Computed values

RPBE on r²SCAN geometries predicts that gold impurity atoms dissolved in Re (rhenium) (P63/mmc, No. 194) (remark: the same calculation in r2SCAN missed its lab check on differences between solutes) has a Q_vac (equilibrium, from the most stable site) of 4.64 eV.
optB86b-vdW on r²SCAN geometries gives silicon impurity atoms dissolved in Hf (hafnium metal) (P63/mmc, No. 194) (remark: the same calculation in r2SCAN missed its lab check on differences between solutes) a Q_vac (equilibrium, from the most stable site) of 3.22 eV.